First-principles data

## CuAl₃(112̄0) [R3̄m, No. 166], 4.2 Å thick film
r²SCAN results
mean nearest-neighbor separation: 2.637 Å
vertical distance between the film's topmost and bottommost nuclei: 2.885 Å
minimum nearest-neighbour distance: 2.472 Å